Simulation summary

- hydroxylated hexagonal La2O3(0001) (10.0 OH/nm²), reaction MoO2Cl2 → MoO2Cl* + Cl* at a full inhibitor layer of butanethiol (bound by BuSH + OH* → C4H9S* + H2O; 5.8 per nm²), less one molecule per cell,, surface cell area 1.20 nm²: rev-vdW-DF2//r2SCAN+rVV10 (remark: not checked against measurements; in the adsorbed product the ligand only bridges to the surface; the slab has a lower form; the surface has many forms, and lower ones may exist) reaction energy (from the separated reactants to the adsorbed products) -0.55 eV
- bare cubic TaN(100), distorted, reaction MoCl5 → MoCl4* + Cl* at a full inhibitor layer of butylphosphonic acid (bound by BuPO3H2 → PC4H10O3* + ½ H2; 5.2 per nm²), less one molecule per cell,, 1.54 nm² cell: optB88-vdW//r2SCAN+rVV10 (remark: not checked against measurements; its electronic state is in doubt; the ideal slab's distortion is peculiar to this cell; the reference layer relaxed to a lower form) reaction energy (from the separated reactants to the adsorbed products) -2.18 eV
- a-HfO2 (6.7 OH/nm²), reaction O-H* + Y(MeCp)3 → O-Y(MeCp)2* + MeCpH (Y(MeCp)3 = tris(methylcyclopentadienyl)yttrium) at a full inhibitor layer of butanethiol (bound by BuSH + OH* → C4H9S* + H2O; 3.3 per nm²), less one molecule per cell,, surface cell area 1.19 nm²: r2SCAN+rVV10 (remark: not checked against measurements; one patch of a glass that a learned potential made; the separated products may be too high) reaction energy (from the separated reactants to the separated products) -0.21 eV
- TiN(111), with a full layer of O in the places of the next N, and H on one O in three, carrying the product of O-H* + Ru(tmm)(CO)3 → O-Ru(CO)3(tmm·H)*, reaction Ru(CO)3(tmm·H)* + H2 → RuH(CO)3(tmm·H)* + H* (with that H on an atom that held the fragment), surface cell area 0.93 nm²: rev-vdW-DF2//r2SCAN+rVV10 (remark: not checked against measurements; a product has no bond to the surface, and might desorb; other bonds change too; the precursor's own reaction is doubtful; the reference surface relaxed to a lower form) reaction energy (from the separated reactants to the adsorbed products) -0.34 eV
- clean Co(0001), reaction C2H5O* → C2H5* + O* at a full inhibitor layer of ethanol (bound by EtOH → C2H5O* + ½ H2; 5.4 per nm²), surface cell area 1.47 nm²: RPBE//r2SCAN+rVV10 (remark: r2SCAN+rVV10 missed its lab check on layers' densities and losses; the products may lie far above their lowest places) reaction energy (to the adsorbed products) 0.68 eV
- clean Mo(110), reaction MoF6 → MoF4* + F* + F* at a full inhibitor layer of butylphosphonic acid (bound by BuPO3H2 → PC4H10O3* + ½ H2; 5.9 per nm²), surface cell area 1.54 nm²: optB88-vdW//r2SCAN+rVV10 (remark: not checked against measurements; includes a rearrangement of the surface; the inhibitors move aside, over an unknown barrier) reaction energy (from the separated reactants to the adsorbed products) 1.79 eV
- native oxide of molybdenum, modeled as amorphous MoO3 with 4.1 OH per nm², reaction C5H5N* + H2O → C5H5NO + 2 H* at a full inhibitor layer of pyridine (bound by pyridine → C5H4N* + H*; 2.0 per nm²), surface cell area 1.46 nm²: optB88-vdW//r2SCAN+rVV10 (remark: r2SCAN+rVV10 missed its lab check on layers' densities and losses; its electronic state is in doubt; one patch of a glass that a learned potential made) reaction energy (from the separated reactants to the separated products) 0.92 eV
- a-Si3N4 surface bearing 4.3 NH2 groups and 4.3 NH groups per nm², reaction N-H* + Al(iBu)3 → N-Al(iBu)2* + isobutane (Al(iBu)3 = triisobutylaluminium), surface cell area 2.33 nm²: r2SCAN+rVV10 (remark: not checked against measurements; its edge-sharing tetrahedra may be unusually reactive; one patch of a glass that a learned potential made; the slab has a lower form) reaction energy (from the separated reactants to the adsorbed products) -2.90 eV, reaction energy (from the separated reactants to the separated products) -2.49 eV, reaction energy (from the separated reactants to the separated products, with the surface annealed) -2.60 eV, desorption energy of the gaseous product 0.41 eV
- a-SiO2 (4.1 OH/nm²), reaction Mo(CO)6 → Mo(CO)5* + CO at a full inhibitor layer of octylphosphonic acid (bound by OctPO3H2 + OH* → PC8H18O3* + H2O; 4.1 per nm²), less one molecule per cell,, surface cell area 1.45 nm²: HSE06-D3(BJ)//r2SCAN+rVV10 (remark: not checked against measurements; one patch of a glass that a learned potential made; the reference layer relaxed to a lower form; the slab has a lower form) reaction energy (from the separated reactants to the adsorbed products) 0.96 eV
- Si(100)-2×1 fully covered by H–Si–Si–OH dimers with the same orientation along the row, reaction Ru(tmm)(CO)3 → Ru(tmm)(CO)2* + CO (Ru(tmm)(CO)3 = tricarbonyl(trimethylenemethane)ruthenium) at a full inhibitor layer of (dimethylamino)trimethylsilane (bound by SiMe3(NMe2) + H* → SiC3H9* + C2H7N; 3.4 per nm²), less one molecule per cell,, surface cell area 1.18 nm²: rev-vdW-DF2//r2SCAN+rVV10 (remark: not checked against measurements) reaction energy (from the separated reactants to the adsorbed products) 1.24 eV, reaction energy (from the separated reactants to the separated products) 1.25 eV
- bare W(110), reaction MoO2Br2 → MoO2Br* + Br*, 1.13 nm² cell: r2SCAN+rVV10 (remark: not checked against measurements) reaction energy (from the separated reactants to the adsorbed products) -5.73 eV
- hydroxylated monoclinic ZrO2(-111), with 4.5 bridging OH per nm², reaction [C4H9S]* + MoO2Cl2 → Cl* + [C4H9S]MoO2Cl* at a full inhibitor layer of butanethiol (bound by BuSH + OH* → C4H9S* + H2O; 3.0 per nm²), 1.33 nm² cell: HSE06-D3(BJ)//r2SCAN+rVV10 (remark: not checked against measurements; in the adsorbed product the ligand only bridges to the surface) reaction energy (from the separated reactants to the adsorbed products) -2.52 eV
- clean Ru(0001), reaction [C4H9O3Si]H* + RuO4 → [C4H9O3Si]RuO3(OH)* at a full inhibitor layer of butyltrihydroxysilane (bound by Si(nBu)(OH)3 → SiC4H11O3* + ½ H2; 5.1 per nm²), less one molecule per cell,, surface cell area 1.57 nm²: optB88-vdW//r2SCAN+rVV10 (remark: not checked against measurements; other bonds change too; the reference layer relaxed to a lower form) reaction energy (from the separated reactants to the adsorbed products) -4.04 eV
- clean Cu(111), reaction [C2H3O2]* + HfCp2Me2 → Me* + [C2H3O2]Hf(C5H5)2Me* (HfCp2Me2 = bis(cyclopentadienyl)dimethylhafnium) at a full inhibitor layer of acetic acid (bound by AcOH → C2H3O2* + ½ H2; 6.7 per nm²), less one molecule per cell,, surface cell area 1.48 nm²: rev-vdW-DF2//r2SCAN+rVV10 (remark: not checked against measurements) reaction energy (from the separated reactants to the adsorbed products) -1.13 eV
- bare CoSi2(111), ending in a Si-Co-Si trilayer, reaction aniline → C6H6N* + H* (by C-H scission), 1.10 nm² cell: rev-vdW-DF2//r2SCAN+rVV10 (remark: not checked against measurements) reaction energy (from the separated reactants to the adsorbed products, with the surface annealed) -0.67 eV
- H/Si0.5Ge0.5(100)-(2×1) (two H per dimer, one on each atom), reaction Si-H* + GeCl4 → Si-GeCl3* + HCl, surface cell area 1.22 nm²: HSE06-D3(BJ)//r2SCAN+rVV10 (remark: not checked against measurements; one random arrangement of the alloy; other bonds change too) reaction energy (from the separated reactants to the adsorbed products) -0.71 eV, reaction energy (from the separated reactants to the separated products) -0.56 eV, desorption energy of the gaseous product 0.15 eV
- amorphous InGaZnO4 with 6.9 OH per nm², reaction [C6H5N]H* + Ru(EtCp)2 → [C6H5N]Ru(EtCp)* + EtCpH (Ru(EtCp)2 = bis(ethylcyclopentadienyl)ruthenium) at a full inhibitor layer of aniline (bound by aniline + OH* → C6H6N* + H2O; 4.3 per nm²), less one molecule per cell,, 1.16 nm² cell: rev-vdW-DF2//r2SCAN+rVV10 (remark: not checked against measurements; one patch of a glass that a learned potential made; the slab has a lower form) reaction energy (from the separated reactants to the adsorbed products) 2.31 eV, reaction energy (from the separated reactants to the separated products) 2.57 eV
- Ge(100)-(2×1), with one H on each dimer atom, reaction Ge-H* + Si2H6 → Ge-SiH2(SiH3)* + H2, 1.28 nm² cell: ωB97M-V//r2SCAN+rVV10 (remark: not checked against measurements; other bonds change too) reaction energy (from the separated reactants to the adsorbed products) -0.47 eV, reaction energy (from the separated reactants to the separated products) -0.40 eV, desorption energy of the gaseous product 0.07 eV